Computed values

formula & symmetry & theory & result & lab value \\
\hline
Mg(BF₄)F & No. 15 & HSE06 & calculated min. direct gap 10.05 eV & - \\
ZnAlSbTe & No. 25 & HSE06 & calculated min. direct gap 1.54 eV & - \\
ordered HgGe₀.₅Si₀.₅As₂ & No. 82 & HSEsol & calculated min. direct gap 0.16 eV; mass density 6.95 g/cc; formation energy with respect to competing phases 7 meV atom⁻¹ & - \\
Ti8O13 & R-3 & r2SCAN+U & calculated min. direct gap 1.05 eV & - \\
Cs2Ca3Br8 & C2/m & HSE06 & calculated min. direct gap 5.76 eV & - \\
LaAgZnAs₂ & No. 156 & HSE06 & calculated min. direct gap 0.79 eV & - \\
NaCuTiS3 & Pnma & HSE06 & calculated min. direct gap 0.96 eV & - \\
CdBe2Se3 & Fdd2 & HSE06 & calculated min. direct gap 3.39 eV & - \\
Ca₂CrNbO₆ & No. 14 & HSE06 & calculated min. direct gap 3.77 eV & - \\
Hg2CdTe2S & Cmc21 & HSE06 & calculated min. direct gap 0.66 eV; bandgap calculated with spin–orbit coupling (SOC) 0.47 eV & - \\
defect chalcopyrite CdIn₂Te₄ & - & HSE06+D3 & calculated min. direct gap 1.72 eV; bandgap calculated with spin–orbit coupling (SOC) 1.41 eV; mass density 6.03 g/cc; formation energy with respect to competing phases -19 meV atom⁻¹ & smallest direct gap 1.25 eV (293 K, unpolarized, optical absorption), band gap 1.15 eV (indirect), density 5.9 g/cm³ (defect chalcopyrite) \\
Bi₂O₂(SO₄) & No. 15 & HSE06 & calculated min. direct gap 4.35 eV & - \\
ZnIn₂SnO₆ & No. 146 & HSE06 & calculated min. direct gap 3.00 eV; bandgap calculated with spin–orbit coupling (SOC) 2.97 eV & - \\
anti-PbCl2-type Cs₂Se & - & HSE06 & calculated min. direct gap 2.76 eV & - \\
PbSb2O6-type CaSb2O6 & P-31m & HSE06 & calculated min. direct gap 5.10 eV & - \\
Na₂LiAlF₆ & No. 14 & HSE06 & calculated min. direct gap 9.93 eV & - \\